First-principles data

Crystal  System  Theory  Remark  Shortest distance from the molecule's O to the surface's W [Å]  Shortest distance from the molecule's H to the surface's N [Å]  Maximum relative elongation of the molecule's O–H bonds on adsorption [%]  net Bader charge on the adsorbed molecule [e]
bare (110) face of tungsten  H2O adsorbed on a full inhibitor layer of aniline (bound by aniline → C6H6N* + ½ H2; 2.0 per nm²), 1.48 nm² surface unit cell  r2SCAN+rVV10  includes a rearrangement of the surface  2.38  1.99  3  -0.02